Calculated properties

monoclinic zirconia, Vac_O, O sublattice position coordinated by 4 Zr atoms, mean separation 2.21 Å, total spin magnetization 1 μB (charge state +1), 0 μB (charge state 0), metastable state of the +1 defect
functional: HISS
remark: such values missed their lab check
vertical PL energy, conduction band electron captured by the defect at q = +1: 0.86 eV
E_opt (vertical), electron photoionization to the conduction band from charge 0: 2.77 eV

4H-silicon carbide, Vac_C-Mg_Si associate, on a hexagonal Si lattice site and a quasi-cubic C lattice site, total spin moment 1 μB in the +1 charge state and 0 μB in the 0 charge state
functional: HSE06
remark: such energies were too low in their lab check
vertical PL energy, conduction band electron captured by the defect at q = +1: 2.38 eV
E_opt (vertical), electron photoionization to the conduction band from charge 0: 3.13 eV
E_abs for hole photoemission to the valence band from q = +1 (vertical): 0.76 eV

monoclinic hafnium oxide (space group P2_1/c), Au_i, net spin moment: 1 μB for charge +2, 0 μB for charge +1
functional: HISS
remark: one charge is never the lowest (negative U); such values missed their lab check
vertical PL energy, conduction band electron captured by the defect at q = +2: 1.98 eV
E_opt (vertical), electron photoionization to the conduction band from charge +1: 5.82 eV

alpha-alumina (space group R-3c), Sb_Al, net spin moment: 1 μB for charge -1, 0 μB for charge -2
functional: HISS
remark: such values missed their lab check
vertical PL energy, conduction band electron captured by the defect at q = -1: 0.24 eV
E_opt (vertical), electron photoionization to the conduction band from charge -2: 3.50 eV
vertical emission energy for radiative hole capture at charge state -2: 5.94 eV
E_abs for hole photoemission to the valence band from q = -1 (vertical): 9.21 eV

beta-gallium oxide, Cr_Ga, Ga site with O coordination number 6 and average bond distance 2.00 Å, supercell moment 2 μB for charge +1, 3 μB for charge 0
functional: HISS
remark: such values missed their lab check
vertical PL energy, conduction band electron captured by the defect at q = +1: 2.91 eV
E_opt (vertical), electron photoionization to the conduction band from charge 0: 5.06 eV

monoclinic IGZO (space group P2/m), Vac_In-Li_Zn associate, with an ordered cation distribution, In sublattice site surrounded by 6 O at 2.19 Å on average, net spin moment 1 μB when the charge is -1 and 2 μB when it is -2, in a metastable geometry when it is -1
functional: DD-r²SCAN
remark: may be a broken-symmetry spin state; one charge is never the lowest (negative U); such values missed their lab check
vertical PL energy, conduction band electron captured by the defect at q = -1: 1.13 eV
E_opt (vertical), electron photoionization to the conduction band from charge -2: 3.55 eV
vertical emission energy for radiative hole capture at charge state -2: 0.53 eV
E_abs for hole photoemission to the valence band from q = -1 (vertical): 2.95 eV

α-quartz silica, Sn_Si-Mg_Si associate, spin state with total moment 1 μB for defect charge -1 and 0 μB for defect charge -2, metastable form of the defect at charge -2
functional: HISS
remark: such values missed their lab check
vertical PL energy, conduction band electron captured by the defect at q = -1: 3.18 eV
E_opt (vertical), electron photoionization to the conduction band from charge -2: 6.37 eV
vertical emission energy for radiative hole capture at charge state -2: 2.60 eV
E_abs for hole photoemission to the valence band from q = -1 (vertical): 5.79 eV

zinc-blende GaP (space group F-43m), O on P's site next to Zn on Ga's site, net spin 0 μB at charge 0 and 1 μB at charge -1
functional: HSE06
remark: one charge is never the lowest (negative U); such energies were too low in their lab check
vertical PL energy, conduction band electron captured by the defect at q = 0: 0.12 eV
E_opt (vertical), electron photoionization to the conduction band from charge -1: 0.96 eV
vertical emission energy for radiative hole capture at charge state -1: 1.30 eV
E_abs for hole photoemission to the valence band from q = 0 (vertical): 2.14 eV

zinc-blende SiGe (space group F-43m), interstitial Fe, an ordered alloy, net spin 3 μB at charge +1 and 2 μB at charge 0
functional: HSE06
remark: such energies were too low in their lab check
vertical PL energy, conduction band electron captured by the defect at q = +1: 0.26 eV
E_opt (vertical), electron photoionization to the conduction band from charge 0: 0.50 eV
vertical emission energy for radiative hole capture at charge state 0: 0.59 eV
E_abs for hole photoemission to the valence band from q = +1 (vertical): 0.83 eV

silicon, F_i-Au_Si associate, net spin moment: 0 μB for charge +2, 1 μB for charge +1
functional: DD-r²SCAN
remark: it has rearranged away from the named sites; such values missed their lab check
vertical PL energy, conduction band electron captured by the defect at q = +2: 0.96 eV
E_abs for hole photoemission to the valence band from q = +2 (vertical): 0.19 eV

gallium nitride, Vac_Ga-F_N associate, net spin moment: 2 μB for charge +1, 1 μB for charge 0
functional: HSE06
remark: the spin is unsure; such energies were too low in their lab check
vertical PL energy, conduction band electron captured by the defect at q = +1: 1.53 eV
E_opt (vertical), electron photoionization to the conduction band from charge 0: 2.61 eV
vertical emission energy for radiative hole capture at charge state 0: 0.61 eV
E_abs for hole photoemission to the valence band from q = +1 (vertical): 1.68 eV

β-silicon nitride, Rh_Si, net spin moment: 2 μB for charge -1, 3 μB for charge -2
functional: DD-r²SCAN
remark: such values missed their lab check
vertical PL energy, conduction band electron captured by the defect at q = -1: 2.44 eV
E_opt (vertical), electron photoionization to the conduction band from charge -2: 4.15 eV
vertical emission energy for radiative hole capture at charge state -2: 2.80 eV
E_abs for hole photoemission to the valence band from q = -1 (vertical): 4.51 eV